Calculations on VPt2S2Se4 (P3m1) (spins ferromagnetic) with LDA yield a magnetic moment of 0.13 μB/atom.
With PBEsol, we obtain for AlAu₄Ga₃Te₈ (No. 1) (with the lattice vectors of Ag₄AlGa₃Te₈) (remark: doubtful: the gap is so narrow that the bands may be inverted) an electron effective mass of 0.12 m_e.
Calculations on Ag2FeGeSe4 (Pmn21) with HISS (remark: not the ground state) yield a theoretical band gap of 1.63 eV.
With SOGGA11, we obtain for CMoSi₂WY₂ (No. 8) (+2% uniaxial deformation along [001], cell otherwise fixed) a density of states within about 0.2 eV of the Fermi level of 0.286 states/eV per atom, an energy relative to the unstrained cell of 4.085 meV/atom and a uniaxial stress, positive in tension of 3.877 GPa.